First-principles data

compound; case; method; remark; result
Q³ α-cristobalite SiO2(101) surface (4.9 SiOH nm⁻²); band of the antisymmetric Mo-Cl stretch of Cl bonded to Mo (one mode per cell) at the reacting site after the step O-H* + MoCl5 → O-MoCl4* + HCl, 1.6 nm² cell; DFT (PBEsol); "not checked against measurements; the product may have lower forms; less sure, as it couples to atoms that were held"; integrated IR absorption intensity per cell, polarised along the surface normal 0.1 km/mol
4H-SiC(0001) with one Si–OH bond at every outermost Si atom; "band of the rock of CH3 bonded to Si (mixed with the antisymmetric Si-C stretch of CH3 bonded to Si; Si-C stretch of CH3 bonded to Si; the 3rd highest in wavenumber of 3 such; 2 modes per cell) at the reacting site after the step O-H* + SiMe3(NMe2) → O-SiMe3* + HNMe2, 1.0 nm² cell"; DFT (PBEsol); "not checked against measurements; an idealized termination; the product may have lower forms"; integrated IR absorption intensity per cell, polarised along the surface normal 0.3 km/mol
adsorbate-free (0001) surface of the α polymorph of Al2O3; "band of the rock of CH3 bonded to Si (mixed with the antisymmetric Si-C stretch of CH3 bonded to Si; the 3rd highest in wavenumber of 4 such; one mode per cell) at the reacting site after the step SiMe3Cl → SiMe3* + Cl*, 1.4 nm² cell"; DFT (PBEsol); "not checked against measurements; other bonds also changed, which the equation doesn't show; the product may have lower forms; rough, from few k-points"; IR intensity per cell summed over both in-plane directions 160 km/mol
amorphous HfO2 with 6.7 OH per nm²; band of the Hf-O stretch of OH bonded to two Hf (one mode per cell) at the reacting site after the step O-H* + HfCl4 → O-HfCl3* + HCl, 1.2 nm² cell; DFT (PBEsol); "not checked against measurements; one small patch, and a learned potential made the glass; the product may have lower forms; less sure, as it couples to atoms that were held; rough, from few k-points"; IR intensity per cell summed over both in-plane directions 27 km/mol
H/Si(100)-(2×1) at 1 ML coverage (one H on each dimerized Si); "band of the antisymmetric deformation of CH3 bonded to C (mixed with the C-O stretch of O bonded to C and Ir; 9 modes per cell) at the reacting site after the step Si-H* + Ir(acac)3 → Si-Ir(acac)2* + Hacac, 1.2 nm² cell"; DFT (PBEsol); "not checked against measurements; the product may have lower forms"; integrated IR absorption intensity per cell, polarised along the surface normal 30 km/mol
amorphous InGaZnO4 surface model (OH coverage = 6.9 nm⁻²); "band of the Al-O stretch of OH bonded to Al and Zn (mixed with the Al-O stretch of OH bonded to Al and In; one mode per cell) at the reacting site after the step O-AlCl2* + H2O → O-AlCl(OH)* + HCl (earlier: AlCl3 monomer binds at O-H and loses Cl as HCl), 1.2 nm² cell"; DFT (PBEsol); "not checked against measurements; one small patch, and a learned potential made the glass; the product may have lower forms"; integrated IR absorption intensity per cell, polarised along the surface normal 19 km/mol
Si0.5Ge0.5(100), with OH on each dimer's Si and H on its Ge, on alternate sides of the row; band of the Ge-H stretch of GeH bonded to Ge and two Si (one mode per cell) at the reacting site after the step O-H* + Hf(NMe2)4 → O-Hf(NMe2)3* + HNMe2, 1.2 nm² cell; rev-vdW-DF2; "not checked against measurements; one random arrangement of the alloy; the product may have lower forms"; integrated IR absorption intensity per cell, polarised along the surface normal 31 km/mol
pristine Ru(0001); "band of the skeletal bend at N bonded to two C, Hf and Ru (the lower in wavenumber of 2 such; one mode per cell) at the reacting site after the step Hf(NMe2)4 → Hf(NMe2)3* + NMe2*, 1.0 nm² cell"; r2SCAN+rVV10; "not checked against measurements; the product may have lower forms"; integrated IR absorption intensity per cell, polarised along the surface normal 0.7 km/mol